Simulation summary

r2SCAN+rVV10 predicts that BaCo2P2 (I4/mmm) has a ρ of 5.98 g/cm³, an energy relative to competing phases of -96 meV atom⁻¹, a cohesive energy of the solid of 4.73 eV atom⁻¹ and a total density of states (TDOS) at E<sub>F</sub> of 0.48 per eV per atom.

r2SCAN+rVV10 gives Sc<sub>2</sub>GeTe<sub>4</sub> (C2/m) a ρ of 5.45 g/cm³, an energy relative to competing phases of 47 meV atom⁻¹ and a cohesive energy of the solid of 4.22 eV atom⁻¹.

As measured, YP (Fm-3m) has a density of 4.32 g/cm³ (X-ray) and a cohesive energy of 1051 kJ/mol, or 5.446 eV per atom (heats of formation). r2SCAN+rVV10 predicts that rock-salt YP (Fm-3m) has a ρ of 4.38 g/cm³, an energy relative to competing phases of -271 meV atom⁻¹, a cohesive energy of the solid of 5.83 eV atom⁻¹ and a total density of states (TDOS) at E<sub>F</sub> of 0.08 per eV per atom.

r2SCAN meta-GGA gives HfZr<sub>5</sub>C<sub>5</sub> (Cm) a ρ of 7.37 g/cm³, an energy relative to competing phases of 1 meV atom⁻¹, a cohesive energy of the solid of 7.61 eV atom⁻¹ and a total density of states (TDOS) at E<sub>F</sub> of 0.23 per eV per atom.

r2SCAN meta-GGA predicts that MgPd<sub>2</sub>In<sub>3</sub> (Cmcm) has a ρ of 7.76 g/cm³, an energy relative to competing phases of 18 meV atom⁻¹, a cohesive energy of the solid of 3.36 eV atom⁻¹ and a total density of states (TDOS) at E<sub>F</sub> of 0.22 per eV per atom.

Measurements on Ni2Si (P63/mmc) find a density of 7.91 g/cm³ (θ, hexagonal, high-temperature). r2SCAN meta-GGA gives hexagonal dinickel silicide a ρ of 7.57 g/cm³, an energy relative to competing phases of 50 meV atom⁻¹, a cohesive energy of the solid of 5.12 eV atom⁻¹ and a total density of states (TDOS) at E<sub>F</sub> of 0.56 per eV per atom.

r2SCAN meta-GGA predicts that SrSn<sub>3</sub>Se<sub>4</sub> (Pm-3m) has a ρ of 5.58 g/cm³, a cohesive energy of the solid of 3.61 eV atom⁻¹ and a total density of states (TDOS) at E<sub>F</sub> of 0.005 per eV per atom.

Measurements on ScB12 (Fm-3m) find a density of 2.836 g/cm³ (cubic, X-ray density). r2SCAN meta-GGA predicts that ScB12 (Fm-3m) has a ρ of 2.87 g/cm³, an energy relative to competing phases of -21 meV atom⁻¹, a cohesive energy of the solid of 6.23 eV atom⁻¹ and a total density of states (TDOS) at E<sub>F</sub> of 0.08 per eV per atom.

As measured, TiGe2 (TiSi2 type, Fddd) has a density of 6.69 g/cm³ (X-ray). r2SCAN meta-GGA predicts that titanium digermanide (TiGe<sub>2</sub>) (Cmcm) (no spin) has a ρ of 6.65 g/cm³, a cohesive energy of the solid of 4.55 eV atom⁻¹ and a total density of states (TDOS) at E<sub>F</sub> of 0.261 per eV per atom.

r2SCAN meta-GGA gives Rb<sub>2</sub>Zn<sub>3</sub>S<sub>4</sub> (Ibam) a ρ of 3.81 g/cm³, an energy relative to competing phases of -25 meV atom⁻¹ and a cohesive energy of the solid of 3.13 eV atom⁻¹.

In the lab, Hg0.2Pb0.8 (fcc solid solution, Fm-3m) shows a density of 11.8 g/cm³ (X-ray density). r2SCAN meta-GGA gives HgPb<sub>4</sub> (I4/m) a ρ of 11.46 g/cm³, an energy relative to competing phases of 7 meV atom⁻¹, a cohesive energy of the solid of 2.34 eV atom⁻¹ and a total density of states (TDOS) at E<sub>F</sub> of 0.48 per eV per atom.

r2SCAN meta-GGA gives HfZr<sub>4</sub>C<sub>4</sub> (I4/m) a ρ of 7.54 g/cm³, an energy relative to competing phases of 36 meV atom⁻¹, a cohesive energy of the solid of 7.56 eV atom⁻¹ and a total density of states (TDOS) at E<sub>F</sub> of 0.24 per eV per atom.